DFT results

compound; space group; case; theory; remark; wavenumber of the lowest-lying optical phonon at the Brillouin zone centre (negative if imaginary) [cm^-1]
Cu₂CdGeSe₂Te₂; C2, #5; -; MACE-MPA-0 (machine-learned potential); -; 45.47
C3H5N5; P21/c; at 2 GPa; HSE06+D3(BJ); -; 40.85
CO2; P42/mnm; -; HSE06+D3; -; 88.42
Mn₄FePtNi₄; P4mm, #99; -; GGA-PBEsol; -; 74.07
Ru12Al2In; I4/m; -; PET-OMat-S (machine-learned potential); -; 101.8
UNiP₂; P4/nmm, #129; -; GGA-PBEsol; -; 78.63
VRhTe; F4̄3m, #216; -; SOGGA; -; 160.5
Ba₂MgCd₄Al₃; P4̄m2, #115; -; GGA-PBEsol; -; 55.37
NbCu₃; Pm3̄m, #221; -; MACE-MPA-0 (machine-learned potential); -; 74.99
BaCaRuGaO6; F-43m; -; GGA-PBEsol; not the ground state; -173.2
TlIrS₂; P6₃/mmc, #194; -; GGA-PBEsol; -; 19.08
MgZn₃Hg₂Te₆; C2, #5; -; PET-OMat-S (machine-learned potential); -; 24.41